DFT results

| Compound | Symmetry | Case | Theory | Result |
|---|---|---|---|---|
| Al7 Ga1 N8 | Cm | Re-for-Al substitution, atomically ordered alloy, substitution at the 4b Wyckoff site, 4 neighbouring N atoms, average site–N distance 1.89 Å | r2SCAN meta-GGA | Q<sub>Bader</sub>(Re), q = +4 2.42 e; Q<sub>Bader</sub>(Re), q = +3 2.20 e; Q<sub>Bader</sub>(Re), q = +2 1.96 e; Q<sub>Bader</sub>(Re), q = +1 1.64 e; Q<sub>Bader</sub>(Re), q = 0 1.25 e; Q<sub>Bader</sub>(Re), q = -1 0.92 e |
| Al1 Sb1 | - | Re-for-Al substitution | r²SCAN+rVV10 | Q<sub>Bader</sub>(Re), q = +2 0.12 e; Q<sub>Bader</sub>(Re), q = 0 0.01 e; Q<sub>Bader</sub>(Re), q = -1 -0.08 e |
| MgAl<sub>2</sub>O<sub>4</sub> spinel | Fd-3m | Re-for-Al substitution | r2SCAN meta-GGA | Q<sub>Bader</sub>(Re), q = +4 3.12 e; Q<sub>Bader</sub>(Re), q = +3 2.88 e; Q<sub>Bader</sub>(Re), q = +2 2.57 e; Q<sub>Bader</sub>(Re), q = +1 2.20 e; Q<sub>Bader</sub>(Re), q = 0 1.68 e; Q<sub>Bader</sub>(Re), q = -1 1.12 e |